Computed values

[DFT-r2SCAN] amorphous InGaZnO4 of low density (4.75 g/cm³), O atom (bonded to 1 In, 2 Ga and 1 Zn; to 2 Ga and 1 Zn without the defect; 3.72 Å from the defect) at an O vacancy (charge +2; the missing O was bonded to 2 In, 1 Ga and 1 Zn; nearest metals Ga at 2.1 Å, In at 2.2 Å, In at 2.7 Å, Zn at 2.9 Å and Ga at 3.1 Å) (remark: not checked against measurements; a learned potential made the glass; includes a lasting rearrangement of the glass; without the cell's charged background, about 0.2 eV higher per unit of positive charge; with the core hole its sign may differ): initial-state chemical shift of the O 1s binding energy from its mean in the defect-free film = 0.41 eV, initial-state ΔBE(O 1s) vs. the same atom without the defect = -0.10 eV